Calculated properties

- rutile titanium dioxide, point defect Mo_Ti, charge +1, spin 1/2, about Cs symmetry, nucleus: Ti with 6 O at 1.94 to 2.01 Å, 3.6 Å from the atom with the most spin, mean of 2 alike: HSE06 (remark: hardly checked against measurements for such a metal; its structure isn't quite that of the measured centre) principal ⁴⁷Ti hyperfine value (smallest in size) -3.18 MHz, principal ⁴⁷Ti hyperfine value (middle in size) -3.20 MHz, principal ⁴⁷Ti hyperfine value (largest in size) -4.66 MHz, core-polarization part of the isotropic ⁴⁷Ti hyperfine coupling 0.70 MHz